TiSi₂O₆ in C222, #21, P2 chemical order, 67% hetero-pairs | rigid-ion Morse (force field) | E − E(C222 order, 67% unlike pairs): 5.234 meV atom⁻¹